## DyCoIn5 (P4/mmm, tetragonal), Mg substituting for In (Mg_In) (12-fold site), 1 out of 20
r2SCAN+SOC results
density of states within about 0.4 eV of the Fermi level: 0.758 states/eV per atom
net spin moment of the cell: 18.61 μB
largest spin moment on one atom: 4.535 μB
largest orbital moment on one atom, in size: 0.868 μB

## Ti6NO (R-3), F substituting for O, 1 in 4
DFT-LDA results
density of states within about 0.4 eV of the Fermi level: 0.761 states/eV per atom

## Na4TcO5 (I4, tetragonal), Mn substituting for Na (Mn_Na), 1 out of 12
HSE results
remark: doubtful: the cells may be in different spin or electronic states, so their differences needn't come from the stated change
density of states within about 0.4 eV of the Fermi level: 0.015 states/eV per atom

## Sc6MoAs2 (P-62m), Lu substituting for Sc (12-fold site), 1 in 18
r2SCAN+rVV10 results
density of states within about 0.4 eV of the Fermi level: 0.657 states/eV per atom

## Hf3TaSe8 (P-3m1), neutral Se vacancy (site 3 of 4), 36-atom cell
SOGGA11 results
density of states within about 0.4 eV of the Fermi level: 0.384 states/eV per atom

## Sr2Mg2SiGe (P4mm, tetragonal)
AM05 results
density of states within about 0.4 eV of the Fermi level: 0.170 states/eV per atom

## Nb3VAs4Te4 (C2, monoclinic)
r²SCAN results
density of states within about 0.4 eV of the Fermi level: 0.455 states/eV per atom
spin polarisation near the Fermi level: 26.96 %
largest spin moment on one atom: 2.043 μB
energy of mixing from NbAsTe and VAsTe in the Immm structure: -13.38 meV/atom

## Ta3Te2Se4 (Cm, monoclinic)
r²SCAN results
density of states within about 0.4 eV of the Fermi level: 0.352 states/eV per atom

## Rh16PbGe11Si4 (Cm)
GGA-PBEsol results
density of states within about 0.4 eV of the Fermi level: 0.433 states/eV per atom

## Hf4C3O (Cmmm), N substituting for C (site 1 of 2), 1 in 12
r2SCAN+D3(BJ)+SOC results
density of states within about 0.4 eV of the Fermi level: 0.220 states/eV per atom

## Co4AsSb3 (Pmm2), P substituting for As, 1 in 4
HSE results
density of states within about 0.4 eV of the Fermi level: 0.462 states/eV per atom

## MoVS3Se (Pmm2, orthorhombic)
vdW-DF3-opt1 results
density of states within about 0.4 eV of the Fermi level: 0.554 states/eV per atom

## HfZr2Ti3N6 (P2/m, monoclinic), B substituting for N (B_N) (next to 4 Ti and 2 Zr), 1 out of 12
HSE results
density of states within about 0.4 eV of the Fermi level: 0.308 states/eV per atom

## Ta2Nb3Ru (Cmmm, orthorhombic)
GGA-PBEsol results
density of states within about 0.4 eV of the Fermi level: 0.750 states/eV per atom

## LaPd2Al3 (P6/mmm, hexagonal), In substituting for Pd (In_Pd), 1 out of 12
r²SCAN results
density of states within about 0.4 eV of the Fermi level: 0.410 states/eV per atom

## MgCu5 (P6/mmm, hexagonal), neutral missing Mg atom (V_Mg), cell size N_atoms = 36
HSE results
density of states within about 0.4 eV of the Fermi level: 0.260 states/eV per atom